Simulation summary

formula	symmetry	method	result
C₁₈H₂₄N₆NiS₄	#5	r2SCAN+rVV10 shifted to the HSE06 gap	refractive index nb at 589 nm 1.81; refractive index at 589 nm nearly parallel to a* 1.91; index of refraction at 589 nm for light polarized 3° from the c-axis 2.27
Ba₄AsPI₂	#10	r2SCAN+rVV10	effective mass of electrons 0.46 m_0